First-principles data

Si2CN4 [Aea2], Ir substituting for Si, 12.5% Ir; MS-B86bl (remark: doubtful); computed widest DOS gap near the Fermi level E_F: 0.934 eV
monoclinic Mg2 N4 Si1 Sn1 [No. 4]; mBEEF; computed widest DOS gap near the Fermi level E_F: 2.839 eV; computed electronic gap between occupied and empty levels: 2.839 eV
monoclinic Ca5 O6 V1 [No. 12], neutral point defect v(O) (site 2 of 2), periodic cell with 36 atoms; HISS (remark: not the ground state); computed widest DOS gap near the Fermi level E_F: 2.018 eV; computed electronic gap between occupied and empty levels: 2.018 eV; total magnetization of the cell: 9 Bohr magnetons; largest atomic spin magnetic moment: 2.550 Bohr magnetons
BeCu2SiS4 [I-42m], Te substituting for S, 1 in 20; DFT-PBEsol; computed widest DOS gap near the Fermi level E_F: 1.285 eV; computed electronic gap between occupied and empty levels: 1.285 eV
monoclinic Ga1 In2 P3 [No. 4]; DFT-HSE06; computed widest DOS gap near the Fermi level E_F: 1.752 eV; computed electronic gap between occupied and empty levels: 1.752 eV
rhombohedral Al2 Cd1 O6 Sn1 [No. 146]; DFT-PBEsol; computed widest DOS gap near the Fermi level E_F: 2.187 eV; computed electronic gap between occupied and empty levels: 2.187 eV
monoclinic Ag1 O2 Pd1 [No. 12], neutral point defect V(Pd) (4-fold site), periodic cell with 24 atoms; TPSSh (remark: doubtful: the moment doesn't fit the electron count, so bands are partly filled on this k-mesh); computed widest DOS gap near the Fermi level E_F: 0.614 eV; computed electronic gap between occupied and empty levels: 0.000 eV; total magnetization of the cell: 0.984 Bohr magnetons; largest atomic spin magnetic moment: 0.128 Bohr magnetons
tetragonal Ag1 Cu1 Sn1 Te4 Zn1 [No. 82]; DFT-HSE06 (remark: doubtful); computed widest DOS gap near the Fermi level E_F: 0.520 eV
rhombohedral Ag1 I5 Na4 [No. 166], point defect K(Na) (site 1 of 2), site fraction 1/16; DFT-r2SCAN; computed widest DOS gap near the Fermi level E_F: 3.253 eV; computed electronic gap between occupied and empty levels: 3.253 eV
FrNbOBr4 [C2]; DFT-r2SCAN; computed widest DOS gap near the Fermi level E_F: 2.148 eV; computed electronic gap between occupied and empty levels: 2.148 eV
orthorhombic Au1 Cs1 P1 Rb1 [No. 38], neutral point defect V(Au), periodic cell with 32 atoms; r²SCAN0 (remark: doubtful); computed widest DOS gap near the Fermi level E_F: 1.076 eV; computed electronic gap between occupied and empty levels: 1.076 eV
monoclinic Ag1 Pt2 Se4 [No. 10], point defect P(Se) (next to 1 Ag and 3 Pt), site fraction 1/16; DFT-HSE06; computed widest DOS gap near the Fermi level E_F: 0.379 eV; computed electronic gap between occupied and empty levels: 0.000 eV